{"formula": "monoclinic Ag2 Au2 O4 Pb1 Sn1", "sg": "C2", "case": "ε_biax = +1% in the (001) plane, all other strains zero", "xc": "DFT-PBEsol", "lowest zone-center optical phonon frequency (negative if imaginary) [cm⁻¹]": 25.46}
{"formula": "monoclinic Ni1 V1", "sg": "P21/m", "case": "+1.6% [010] uniaxial strain", "xc": "DFT (r2SCAN)", "lowest zone-center optical phonon frequency (negative if imaginary) [cm⁻¹]": 131.6}
{"formula": "tetragonal Co1 Rh2 Sb1", "sg": "I4/mmm", "xc": "SevenNet-l3i5 (machine-learned potential)", "lowest zone-center optical phonon frequency (negative if imaginary) [cm⁻¹]": 89.29}
{"formula": "orthorhombic Cr1 Nb5", "sg": "Cmmm", "case": "at 5 gigapascals", "xc": "PET-OMat-S (machine-learned potential)", "lowest zone-center optical phonon frequency (negative if imaginary) [cm⁻¹]": 122.8}
{"formula": "rhombohedral Bi", "case": "(11-20) in-plane biaxial strain of -1.6%", "xc": "DFT-PBEsol", "lowest zone-center optical phonon frequency (negative if imaginary) [cm⁻¹]": 59.54}
{"formula": "tetragonal Ag1 Mg1 Zn2", "sg": "P4/mmm", "xc": "hybrid DFT (HSE06)", "lowest zone-center optical phonon frequency (negative if imaginary) [cm⁻¹]": 94.85}
{"formula": "Rb2AuBi", "sg": "Cmcm", "xc": "hybrid DFT (HSE06)", "lowest zone-center optical phonon frequency (negative if imaginary) [cm⁻¹]": 26.71}
{"formula": "cubic Cu1 Ni1 Rh1 Sn1", "sg": "F-43m", "xc": "DFT-PBEsol", "lowest zone-center optical phonon frequency (negative if imaginary) [cm⁻¹]": 151.6}
{"formula": "CaS", "sg": "R3m", "xc": "DFT (r2SCAN)", "lowest zone-center optical phonon frequency (negative if imaginary) [cm⁻¹]": 145.6, "average lattice thermal conductivity at 300 K [W m-1 K-1]": 10.43, "lattice thermal conductivity perpendicular to the c axis at 300 K [W m-1 K-1]": 10.99, "c-axis lattice thermal conductivity at 300 K [W m-1 K-1]": 9.304, "directionally averaged lattice thermal conductivity at 300 K without isotope scattering [W m-1 K-1]": 10.86}
{"formula": "trigonal N2 Se1 Th2", "sg": "P-3m1", "case": "-2% [1-100] uniaxial strain", "xc": "DFT (r2SCAN)", "lowest zone-center optical phonon frequency (negative if imaginary) [cm⁻¹]": 97.50, "ε∞ (isotropic average)": 7.423, "directionally averaged long-wavelength refractive index": 2.725}
{"formula": "rhombohedral Ag1 F6 Sb1", "sg": "R-3", "xc": "HISS", "lowest zone-center optical phonon frequency (negative if imaginary) [cm⁻¹]": 29.52}
{"formula": "tetragonal P1 Ta1", "sg": "I41md", "case": "(001) in-plane biaxial strain of -0.8%", "xc": "DFT-PBEsol", "lowest zone-center optical phonon frequency (negative if imaginary) [cm⁻¹]": 144.7}
{"formula": "cubic As1 B1 O4", "sg": "F-43m", "xc": "DFT-PBEsol", "lowest zone-center optical phonon frequency (negative if imaginary) [cm⁻¹]": -209.5, "ε∞ (isotropic average)": 2.557, "directionally averaged long-wavelength refractive index": 1.599, "linear birefringence (e-ray index minus o-ray index)": 0.000, "measured": "As1 B1 O4 (tetragonal, I-4): refractive index 1.68 (at 589 nm)"}
{"formula": "monoclinic Cs1 H1 S1", "sg": "P21/m", "case": "ε_biax = +1% in the (010) plane, all other strains zero", "xc": "DFT (r2SCAN)", "lowest zone-center optical phonon frequency (negative if imaginary) [cm⁻¹]": 23.09, "ε∞ (isotropic average)": 2.658, "directionally averaged long-wavelength refractive index": 1.630}
{"formula": "Al3NP2", "sg": "P63mc", "case": "at 5 GPa", "xc": "DFT-PBEsol", "lowest zone-center optical phonon frequency (negative if imaginary) [cm⁻¹]": 49.48}
{"formula": "cinnabar (HgS)", "sg": "P3221", "case": "(0001) in-plane biaxial strain of +2%", "xc": "r2SCAN+D3(BJ)", "lowest zone-center optical phonon frequency (negative if imaginary) [cm⁻¹]": 36.91}
{"formula": "ZnMg2", "sg": "I4/mcm", "xc": "vdW-DF-cx", "lowest zone-center optical phonon frequency (negative if imaginary) [cm⁻¹]": 120.4}
{"formula": "monoclinic N1 S1", "sg": "P21/c", "xc": "PET-OMat-S+D3(BJ) (machine-learned potential)", "remark": "doubtful: a label or description may not fit the structure that was computed", "lowest zone-center optical phonon frequency (negative if imaginary) [cm⁻¹]": 95.14}
{"formula": "tetragonal As2 Cd1 Si1", "sg": "P-4m2", "xc": "DFT (r2SCAN)", "lowest zone-center optical phonon frequency (negative if imaginary) [cm⁻¹]": 54.60, "average lattice thermal conductivity at 300 K [W m-1 K-1]": 10.43, "lattice thermal conductivity perpendicular to the c axis at 300 K [W m-1 K-1]": 11.99, "c-axis lattice thermal conductivity at 300 K [W m-1 K-1]": 7.313, "directionally averaged lattice thermal conductivity at 300 K without isotope scattering [W m-1 K-1]": 10.68}
{"formula": "LiLa2NbO6", "sg": "P21/c", "xc": "DFT-PBEsol", "lowest zone-center optical phonon frequency (negative if imaginary) [cm⁻¹]": 68.91, "ε∞ (isotropic average)": 5.028, "directionally averaged long-wavelength refractive index": 2.242}
{"formula": "monoclinic Li2 S1 Te3 Tl2", "sg": "C2", "case": "ε_biax = +1% in the (001) plane, all other strains zero", "xc": "DFT (r2SCAN)", "lowest zone-center optical phonon frequency (negative if imaginary) [cm⁻¹]": 40.20}
{"formula": "orthorhombic Ir1 Si1 Y2", "sg": "Amm2", "case": "-2% [001] uniaxial strain", "xc": "DFT-PBEsol", "lowest zone-center optical phonon frequency (negative if imaginary) [cm⁻¹]": 90.71}
{"formula": "tetragonal K1 Nb1 O3", "sg": "P4mm", "xc": "DFT (r2SCAN)", "lowest zone-center optical phonon frequency (negative if imaginary) [cm⁻¹]": -121.3, "ε∞ (isotropic average)": 5.074, "directionally averaged long-wavelength refractive index": 2.252, "linear birefringence (e-ray index minus o-ray index)": -0.219, "measured": "K1 Nb1 O3 (Amm2): electronic permittivity 4.5 (single crystal, at 1060 nm, square of refractive index at 1.06 um), refractive index 2.2 (single crystal, at 633 nm); K1 Nb1 O3 (orthorhombic, Amm2): size of the birefringence 0.1789 (single crystal, at 532 nm)"}
{"formula": "tetragonal Ba1 Ga1 Sn1 Zn2", "sg": "I4mm", "xc": "SevenNet-0 (machine-learned potential)", "remark": "doubtful: it relaxed to a cell whose proportions differ from the given one's by over 8%", "lowest zone-center optical phonon frequency (negative if imaginary) [cm⁻¹]": 25.34}
{"formula": "orthorhombic Ag1 Na1 Te1", "sg": "Cmme", "xc": "PET-MAD-S 1.6+D3(BJ) (machine-learned potential)", "lowest zone-center optical phonon frequency (negative if imaginary) [cm⁻¹]": 31.63}
{"formula": "tetragonal Cr2 O6 Sr3", "sg": "I4/mmm", "xc": "DFT-PBEsol", "lowest zone-center optical phonon frequency (negative if imaginary) [cm⁻¹]": 89.37}
{"formula": "rhombohedral Al2 Ca1 Zn1", "sg": "R-3m", "xc": "PET-OMAD-S (machine-learned potential)", "lowest zone-center optical phonon frequency (negative if imaginary) [cm⁻¹]": 48.15}
{"formula": "tetragonal Ni1 Pt1 Si1", "sg": "P42/mmc", "xc": "GAM", "lowest zone-center optical phonon frequency (negative if imaginary) [cm⁻¹]": 123.2}
{"formula": "tetragonal Ge7 Pb1", "sg": "I-42m", "xc": "DFT-PBEsol", "remark": "metallic, and in good metals electrons carry most of the heat; the lattice part leaves out scattering by electrons, so may be too high", "lowest zone-center optical phonon frequency (negative if imaginary) [cm⁻¹]": 51.16, "average lattice thermal conductivity at 300 K [W m-1 K-1]": 12.71, "lattice thermal conductivity perpendicular to the c axis at 300 K [W m-1 K-1]": 13.34, "c-axis lattice thermal conductivity at 300 K [W m-1 K-1]": 11.45, "directionally averaged lattice thermal conductivity at 300 K without isotope scattering [W m-1 K-1]": 13.21}
{"formula": "cubic Ge1 Li1 Os1 V1", "sg": "F-43m", "xc": "DFT-PBEsol", "lowest zone-center optical phonon frequency (negative if imaginary) [cm⁻¹]": 205.4}
{"formula": "rhombohedral ordered In0.875Al0.125P", "sg": "R3m", "xc": "DFT (r2SCAN)", "lowest zone-center optical phonon frequency (negative if imaginary) [cm⁻¹]": 29.14, "average lattice thermal conductivity at 300 K [W m-1 K-1]": 34.51, "lattice thermal conductivity perpendicular to the c axis at 300 K [W m-1 K-1]": 38.24, "c-axis lattice thermal conductivity at 300 K [W m-1 K-1]": 27.05, "directionally averaged lattice thermal conductivity at 300 K without isotope scattering [W m-1 K-1]": 34.70}
{"formula": "rhombohedral Al1 As1 P1 Tl1", "sg": "R3m", "case": "lattice parameters set to InAlPAs values", "xc": "DFT (r2SCAN)", "lowest zone-center optical phonon frequency (negative if imaginary) [cm⁻¹]": 30.20}